DFT results

Sr2Si2Se5 (P21/c, #14), V(Sr) defect, site 4e at 0.02 0.16 0.47 by r²SCAN+rVV10 with HSE06 band edges (remark: further charges may be stable) -> emission width at 300 K (electron capture at charge +1) 0.45 eV
ErAl2 (Fd-3m), (100) surface, ending in Er over 2 Al by r²SCAN -> work function 3.03 eV
Cd2HgSeS2 (Cmc21, #36), V(Hg) defect, in the growth that favours it most by r²SCAN+rVV10 with HSE06 band edges (remark: further charges may be stable) -> formation energy with Fermi level at valence band top (charge -2) 3.29 eV
PtCaSi3 (I4mm, #107), V(Si)^{0} defect, site 4b at 0 0.5 0.24, Si-rich by r²SCAN -> formation energy 1.08 eV
Y3Rh (Pnma), (010) surface, ending in Y over YRh by r²SCAN -> outer atoms move out from slab middle (Y) -0.17 Å
tetragonal scheelite NbLuO4, Nb(i) defect by DD-RSH-CAM -> transition level above valence band (+5/+4) 3.64 eV, transition level below conduction band (+5/+4) 2.82 eV, transition level above valence band (+2/+1) 4.08 eV, transition level below conduction band (+2/+1) 2.39 eV, transition level above valence band (+1/0) 4.85 eV, transition level below conduction band (+1/0) 1.62 eV
ScCo6Ge4 (P-6m2), (0001) surface, ending in ScCo3Ge over Co3Ge3 by r²SCAN -> work function 4.11 eV
SiSe2 (P21/c, #14) by r²SCAN+rVV10 -> layer thickness between outermost nuclei 3.40 Å, layer spacing in the crystal 6.29 Å, shortest contact between layers 3.84 Å